We ran r2SCAN+U on the XPS O 1s signal of spinel MnFe2O4 (Fd-3m) and found that its binding energy from the valence band top is 529.11 eV. When the XPS Mo 3d5/2 signal of tetragonal SrMoO4 is calculated with hybrid DFT (HSE06), the binding energy from the valence band top is 228.29 eV. When the Sb 3d5/2 core level of Al4Sb3As (P-43m) is calculated with hybrid DFT (HSE06), the binding energy from the valence band top is 524.48 eV. When the Ti 2p core level of BaSrTi2O6 (I4mm) (reference: titanium, in space group 194) is calculated with DFT (r2SCAN), the binding energy from the valence band top is 455.48 eV, the binding energy shift is 1.68 eV, the initial state part of the shift is -0.07 eV and the screening part of the shift is 1.75 eV. We ran hybrid DFT (HSE06) on the XPS Sc 2p3/2 signal of ScAl7N8 (Cm) and found that its binding energy from the valence band top is 396.57 eV. We ran DFT (r2SCAN) on the XPS Ag 3d signal of TmAgSe2 (P212121) (reference: silver, in space group 225) and found that its binding energy from the valence band top is 367.82 eV, its binding energy shift is -0.48 eV, its initial state part of the shift is -1.38 eV and its screening part of the shift is 0.90 eV. When the XPS Cu 2p3/2 signal of chalcopyrite CuInTe2 is calculated with hybrid DFT (HSE06), the binding energy from the valence band top is 930.08 eV. When the XPS Rh 3d signal of delafossite AgRhO2 (reference: rhodium, in space group 225) is calculated with DFT (r2SCAN), the binding energy from the valence band top is 308.12 eV, the binding energy shift is 0.92 eV, the initial state part of the shift is -0.28 eV and the screening part of the shift is 1.20 eV. We ran hybrid DFT (HSE06) on the Ga 2p3/2 core level of monoclinic GaAlO3 (C2/m) and found that its binding energy from the valence band top is 1112.22 eV. When the XPS Bi 4f signal of BiSc3S6 (P21/m) (reference: bismuth, in space group 166) is calculated with DFT (r2SCAN), the binding energy from the valence band top is 157.70 eV, the binding energy shift is 0.70 eV, the initial state part of the shift is 0.19 eV and the screening part of the shift is 0.51 eV. We ran hybrid DFT (HSE06) on the O 1s core level of X2-Y2SiO5 (C2/c) and found that its binding energy from the valence band top is 526.80 eV. We ran r2SCAN+U on the XPS Ge 3d5/2 signal of Ni2GeO4 (Fd-3m) and found that its binding energy from the valence band top is 30.66 eV.